DFT results

crystal & system & functional & remark & theoretical gap of the thin slab with its surface states (before the step) [eV] & highest occupied level of the slab (before the step, relative to vacuum) [eV] & lowest unoccupied level of the slab (before the step, relative to vacuum) [eV] & theoretical gap of the thin slab with its surface states (at the transition state) [eV] & theoretical gap of the thin slab with its surface states (after the step, with any gaseous product gone) [eV] & highest occupied level of the slab (after the step, with any gaseous product gone, relative to vacuum) [eV] \\
\hline
α-cristobalite SiO2(101) with a surface NH2 density of 4.9 nm⁻² & reaction N-H* + GaMe3 → N-GaMe2* + CH4 (first ligand exchange), A_cell = 1.63 nm² & HSE06-D3(BJ)//r²SCAN+rVV10 & the surface is metastable, as it has a lower form & 6.06 & -6.69 & -0.64 & 5.14 & 5.77 & -6.57 \\